DFT results

According to r²SCAN molecular dynamics, the recoil ejection of HfF5 from the surface of reconstructed clean m-HfO2(001) surface, subsequently with O exchanged for 2 F (8.5 per nm²) (kick along the outward normal to the group HfF5 as a whole with ligands that it shared with its neighbours, which has 1 Hf-O, 1 Hf-F and 5 F-Hf bonds to the surface and whose Hf lies 1.57 Å below the highest atom, 1.06 nm² cell at 0 K, one trajectory after a recoil of 9.425 eV, the departing fragment being the kicked atoms with any ligands that hung on them, less any that have broken away) (remark: may be off, as the trajectory didn't conserve energy well) has a perpendicular kinetic energy of the ejecting fragment, t = 328.64 fs of 0.69 eV and a perpendicular kinetic energy of the ejecting fragment, t = 367.64 fs of 0.66 eV.